{"formula": "Al6Fe5", "sg": "Immm", "xc": "Meep, on r2SCAN", "wire-grid extinction ratio at 193 nm [dB]": 21.7, "wire-grid transmittance at 193 nm [%]": 33}
{"formula": "ZnAgLaAs2", "sg": "P3m1", "xc": "HSE06", "computed band gap [eV]": 0.82}